crystal, symmetry, theory, permittivity at 633 nm (ε1), permittivity at 633 nm (ε2)
Sn₈Mg₃Sr₃, "Immm, orthorhombic", r²SCAN, -1.4, 16
BiIn₆Mg₅, "Immm, orthorhombic", r²SCAN, -34, 21
AlAg₅Pd₂, "Pbam, orthorhombic", r²SCAN, -13, 7.5
LaSe₃, "Cmcm, orthorhombic", r2SCAN+rVV10, -5.3, 1.8
Pd₁₃Mg₄La₆, "Im3̄m, cubic", r²SCAN, 2.0, 19
SnHgAg₂Te₄, "I4̄2m, tetragonal", r2SCAN+rVV10, 7.3, 6.3
Ga₃ZnZr₃, "C2/m, monoclinic", r²SCAN, 2.3, 17
Zn₂AgCa₅, "I4/mcm, tetragonal", r²SCAN, -11, 7.4
GaIn₂F₈, "C2/m, monoclinic", r²SCAN, 0.00, 0.17
SrRhPdSb2, P4/nmm, r²SCAN, -5.8, 6.4
Ir₂RhMg₅, "Pbam, orthorhombic", r²SCAN, -7.3, 19
Ag₆Ba₅, "Cmmm, orthorhombic", r²SCAN, -5.5, 11